Calculated properties

We ran rev-vdW-DF2 on a neutral H interstitial in LaScGa2 in Fm-3m (32-atom cell) and found that its near-Fermi-level density of states (DOS, window half-width ≈ 0.4 eV) is 0.560 states/eV per atom. When W-site Ni in Rh3W in P63/mmc, no. 194 (1 in every 6 substituted) is calculated with DFT (PBEsol), the near-Fermi-level density of states (DOS, window half-width ≈ 0.4 eV) is 0.908 states/eV per atom, the spin polarization P close to the Fermi level is -2.33 %, the net spin magnetic moment per cell is 0.880 μB and the largest on-site spin moment is 0.426 μB.